DFT results

Within GGA-PBEsol, TiMnFe2Ir2Al2 (space group Fmm2) is found to have a density of states N(E) averaged over approximately EF ± 0.4 eV of 0.550 states/eV per atom, a spin polarization around the Fermi energy of 68.23 %, a largest on-site spin moment of 2.770 μ_B and an energy per atom referenced to the P-4m2-ordered phase with 100% unlike pairs of 35.18 meV atom⁻¹.

Cu2ZnZrSe4 (space group Fmm2) was studied in revPBE0, where its calculated band gap equals 2.53 eV.

InGa6P4As3 (space group R3m) was studied in r2SCAN meta-GGA, where its calculated band gap equals 1.26 eV.

Within HLE16, aluminum orthoarsenate (AlAsO4) (space group C222_1) (-2% isotropic strain within the (001) plane) is found to have a calculated band gap of 4.99 eV.

Within GGA-PBEsol, the yttrium barium silver oxide YBa2Ag3O6 (space group P4/mmm) (under 4 GPa) is found to have a volume of 15.9 Å^3/atom.

Within r2SCAN meta-GGA, the lead magnesium sulfide Pb3Mg2S5 (space group I4/mmm) (lattice fixed to that of Pb3Cd2S5) is found to have a calculated band gap of 1.07 eV.

the indium scandium nitride InSc3N4 (space group R3m) was studied in evGW0@r2SCAN, where its calculated band gap equals 2.61 eV.

Within GGA-PBEsol, CaYAu2Sn2 (space group P-3m1) is found to have an incompressibility of 61 GPa.